Computed values

At the r2SCAN on HSE06 geometries level, Cu in an interstitial position (Cu_{i}) in α-Al2O3 [R-3c, No. 167] (charge 0, spin 1/2, about C1 symmetry, nucleus: O with 4 Al at 1.84 to 2.10 Å and 1 Cu at 2.35 Å, 2.1 Å from the atom with the most spin) (remark: this charge is never the stable one; the sign means little, as η is near 1) shows a quadrupole coupling eQVzz/h of ¹⁷O of 2.39 MHz.